We ran DFT-r2SCAN on LiSc2NbN4 in Fmm2, #42 and found that its cell volume per atom is 10.9 Å³/atom.
We ran r2SCAN+U+rVV10 on TlSn2VCl8 in P-1 and found that its cell volume per atom is 26.7 Å³/atom.
We ran DFT-r2SCAN on Co2Ni3Cu in P4/mmm, #123 and found that its closest Co–Ni contact distance is 2.44 Å, its first-neighbor distance r(Cu–Cu) is 2.46 Å and its first-neighbor distance r(Ni–Ni) is 2.46 Å.
When ErSCl in Pmmn, #59 is calculated with r2SCAN+rVV10 (remark: 4f levels left out), the band-gap shift per unit pressure is -62.6 meV/GPa, the theoretical volume deformation potential of the band gap aV is 1.55 eV, the theoretical direct band gap deformation potential ∂Eg,dir/∂ln V is 1.41 eV and the inverse volume compressibility is 24.7 GPa.
When BaUCl6 in R-3, #148 is calculated with r2SCAN+U, the saturation magnetization is 0.086 T.
When LaAgSe2 in P-42_1m, #113 is calculated with DFT-HSE06, the theoretical lowest direct bandgap is 1.91 eV and the theoretical band gap including spin-orbit coupling is 1.91 eV.
When TlAlThS4 in P21/m is calculated with r2SCAN+rVV10, the theoretical lowest direct bandgap is 2.76 eV and the theoretical band gap including spin-orbit coupling is 2.57 eV.
When La3Al4Sn2 in C2/m, #12 is calculated with DFT-r2SCAN, the unscreened Drude plasma frequency ħω_p is 3.09 eV, the minimum Drude plasma frequency over polarization directions is 2.57 eV, the lowest bulk plasmon energy is 12.93 eV, the −ε1/ε2 at 633 nm is 0.01, the solar absorptance at zero transmittance is 47 % and the light transmittance τv of a 10 nm layer is 29 %.
We ran DFT-HSE06 on PbGa2NpCl8 in P2/m, #10 and found that its theoretical lowest direct bandgap is 2.02 eV.
We ran DFT-r2SCAN on PuRuB4 in Pbam, #55 and found that its Ru-site Vzz is 3.42 ×10²¹ V/m², its ηQ(Ru) is 0.81, its magnitude of the Ru quadrupole coupling constant is 38.0 MHz and its highest Ru NQR frequency is 10.4 MHz.
We ran r2SCAN+rVV10 on Mg2In5Bi5 in C2/m, #12 and found that its interband ε2 at 0.5 eV is 74, its interband ε2 at 0.75 eV is 59, its interband ε2 at 1 eV is 54, its interband ε2 at 1.25 eV is 51, its interband ε2 at 1.5 eV is 46 and its interband ε2 at 2 eV is 34.
When AgPtGaO4 in Imma, #74 is calculated with DFT-r2SCAN, the elastic shear modulus is 45.6 GPa, the modulus of elasticity is 125 GPa, the Poisson ratio (ν) is 0.37, the density is 8.57 g/cc, the inverse volume compressibility is 160 GPa and the universal elastic anisotropy index is 0.61.
We ran DFT-r2SCAN on Li4CuWO6 in C2, #5 and found that its size of the spin moment per copper atom with spin-orbit interaction included is 0.66 μB.
We ran DFT-r2SCAN on Nb2PtAl in P4/mmm, #123 and found that its reflectance at a wavelength of 450 nm is 61 %, its reflectance at a wavelength of 550 nm is 60 %, its reflectance at a wavelength of 633 nm is 61 % and its reflectance at a wavelength of 650 nm is 62 %.
When ordered GeTe0.2Se0.8 in C2/m, #12 is calculated with r2SCAN shifted to the HSE06 gap, the refractive index for 589 nm light polarised at an angle of 9° to the a-axis is 6.06, the refractive index along the b axis at 589 nm is 6.28 and the RI at 589 nm (close to the ab-plane normal) is 6.36.
We ran DFT-r2SCAN on SrNpO2(SeO3)2 in P-1, #2 and found that its effective electron mass in the b direction is 7.7 m₀.
When Nb2Ni9Cu in P4/mmm, #123 is calculated with DFT-r2SCAN, the cell volume per atom is 11.6 Å³/atom.
We ran DFT-r2SCAN on Sc2ZrAs2 in P4/mbm, #127 and found that its unscreened Drude plasma frequency ħω_p is 2.44 eV, its minimum Drude plasma frequency over polarization directions is 2.20 eV, its lowest bulk plasmon energy is 17.79 eV, its solar absorptance at zero transmittance is 53 %, its light transmittance τv of a 10 nm layer is 30 % and its width of the hyperbolic region is 0.00 eV.
We ran DFT-r2SCAN on ScHf5 in Cm, #8 and found that its volume-normalized absorption cross section of a small nanosphere in water (400–700 nm) is 12 μm²/μm³ and its volume-normalized absorption cross section of a small nanosphere in water (700–1350 nm) is 5.2 μm²/μm³.
We ran DFT-HSE06 on SrSnSi3O9 in P-6c2, #188 and found that its theoretical lowest direct bandgap is 5.93 eV, its theoretical band gap including spin-orbit coupling is 5.73 eV and its theoretical minimum direct band gap with spin-orbit coupling is 5.93 eV.
We ran DFT-r2SCAN on Li2Mg2NiRhIn2 in P-4m2, #115 and found that its volume-normalized absorption cross section of a small nanosphere in water (400–700 nm) is 30 μm²/μm³ and its volume-normalized absorption cross section of a small nanosphere in water (700–1350 nm) is 5.1 μm²/μm³.
We ran DFT-r2SCAN on Tl2U3HfO12 in R-3m and found that its mean atoms-in-molecules (AIM) basin volume for Tl is 37.5 Å3, its mean atoms-in-molecules (AIM) basin volume for U is 14.3 Å3, its mean atoms-in-molecules (AIM) basin volume for Hf is 10.1 Å3 and its mean atoms-in-molecules (AIM) basin volume for O is 16.7 Å3.
We ran r2SCAN+rVV10 on CaThCl6 in R-3, #148 and found that its E_f is -2.62 eV per atom.
We ran DFT-r2SCAN on Pt3Ga2As in Cmcm, #63 and found that its product of resistivity and electron mean free path along the least favourable axis is 14.4 ×10⁻¹⁶ Ω m².